At the hybrid DFT (HSE06) level, Ta incorporated on the Hf sublattice neighboring Al incorporated on the Hf sublattice in orthorhombic hafnium oxide (space group Pca2_1) (charge +1, spin 1/2, about C1 symmetry, nucleus: O with 1 Al at 1.96 Å and 2 Hf at 2.04 to 2.17 Å, 2.4 Å from the atom with the most spin) (remark: the electron may be partly the host's own) shows an isotropic ¹⁷O hyperfine coupling a of -29.7 MHz, an axial ¹⁷O hyperfine coupling b (A∥ = a + 2b) of -25.3 MHz, a quadrupole coupling eQVzz/h of ¹⁷O of -1.75 MHz, a field-gradient asymmetry η of 0.51, a net spin on the atom (in its Voronoi cell) of 0.149 electrons and a net s spin on the atom (in its PAW sphere) of 0.005 electrons.